First-principles data

Formula & Space group & System & Method & Remark & Result \\
\hline
orthorhombic Zn$_2$MgCdTe$_4$ & Pmm2 & +3% uniaxial strain along [010] & PBE+D3(BJ) & - & ΔE vs. the undeformed cell 3.832 meV/atom; uniaxial normal stress (compression negative) 1.224 GPa \\
trigonal PbSi$_3$Ge$_4$ & P3m1 & -4.5% biaxial strain in the (0001) plane & MACE-MPA-0 (machine-learned potential) & - & ΔE vs. the undeformed cell 34.39 meV/atom; mean in-plane normal stress in the tension-positive convention -5.052 GPa \\
C54 titanium disilicide & - & +1% biaxial strain in the (001) plane & PET-OMat-S (machine-learned potential) & - & ΔE vs. the undeformed cell 2.357 meV/atom; mean in-plane normal stress in the tension-positive convention 2.673 GPa \\
NiPt & P-6m2 & +2.4% uniaxial strain along [0001] & DFT (LDA) & doubtful & ΔE vs. the undeformed cell 6.425 meV/atom \\
orthorhombic BaTeF$_6$ & Fdd2 & -1% uniaxial strain along [010] & DFT-r2SCAN & - & ΔE vs. the undeformed cell 0.606 meV/atom; uniaxial normal stress (compression negative) -0.818 GPa \\
TiMo5 & P4/mmm & -1% uniaxial strain along [100] & EAM (force field) & - & ΔE vs. the undeformed cell 1.527 meV/atom; uniaxial normal stress (compression negative) -3.087 GPa \\
trigonal MoZrN$_2$ & P$\bar{3}$m1 & -1% uniaxial strain along [1-100] & MACE-MPA-0 (machine-learned potential) & - & ΔE vs. the undeformed cell 0.920 meV/atom; uniaxial normal stress (compression negative) -2.626 GPa \\
orthorhombic AlIn$_2$P$_2$Sb & Imm2 & +0.75% biaxial strain in the (100) plane & DFT-PBE & - & ΔE vs. the undeformed cell 1.050 meV/atom; mean in-plane normal stress in the tension-positive convention 0.843 GPa \\
tetragonal Al$_6$WTi & P4/mmm & -1.6% biaxial strain in the (001) plane & PET-OMAD-S (machine-learned potential) & - & ΔE vs. the undeformed cell 7.952 meV/atom; mean in-plane normal stress in the tension-positive convention -5.191 GPa \\
cubic SnNiCuAg & F$\bar{4}$3m & +1% biaxial strain in the (001) plane & PET-MAD-S 1.6 (machine-learned potential) & - & ΔE vs. the undeformed cell 0.293 meV/atom; mean in-plane normal stress in the tension-positive convention 0.374 GPa \\
CsNbF6 & R-3 & -0.5% uniaxial strain along [0001] & MACE-MPA-0 (machine-learned potential) & doubtful & ΔE vs. the undeformed cell 0.048 meV/atom; uniaxial normal stress (compression negative) -0.142 GPa \\
KLiNb2O6 & R3m & -1.6% biaxial strain in the (0001) plane & SCAN & - & ΔE vs. the undeformed cell 3.702 meV/atom; mean in-plane normal stress in the tension-positive convention -2.276 GPa \\
wurtzite ZnS & P63mc & -3% uniaxial strain along [11-20], other dimensions held & DFT (LDA) & - & ΔE vs. the undeformed cell 7.135 meV/atom; uniaxial normal stress (compression negative) -4.089 GPa \\
vacancy-ordered double perovskite rubidium hexabromostannate & Fm$\bar{3}$m & +1% biaxial strain in the (110) plane & PET-OMat-S+D3(BJ) (machine-learned potential) & - & ΔE vs. the undeformed cell 0.562 meV/atom; mean in-plane normal stress in the tension-positive convention 0.257 GPa \\
orthorhombic GaInTe$_2$ & I222 & +2% uniaxial strain along [100], other dimensions held & PET-OMat-S (machine-learned potential) & - & ΔE vs. the undeformed cell 1.926 meV/atom; uniaxial normal stress (compression negative) 0.967 GPa \\
SnSiS$_2$Se$_2$ & - & two-dimensional (2D) nanosheet, +6% biaxial strain in its plane & DFT-PBEsol & - & ΔE vs. the undeformed cell 73.48 meV/atom; mean in-plane stress (σ$_{xx}$ + σ$_{yy}$)/2 (negative in compression) 4.707 N/m \\